DFT results

Calculations on Zn on Al's site near the interface of amorphous Al2O3 on amorphous InGaZnO4 (5.0 Å into the amorphous Al2O3 from interface 1, at a site bonded to 5 O) with HSE (remark: one site in one model) yield a net spin moment (charge state -1) of 0.00 μB, a length of the Zn atom's shortest bond, to O (charge state -1) of 1.922 Å and an intrinsic atomic orbital (IAO) charge of the Zn atom (charge state -1) of 1.56 e.